DFT results

| Crystal | Space group | Method | Mean distance from Pt to its 8 nearest neighbours [Å] |
|---|---|---|---|
| CoNiPtSi6 | Imm2 | PBEsol | 2.467 |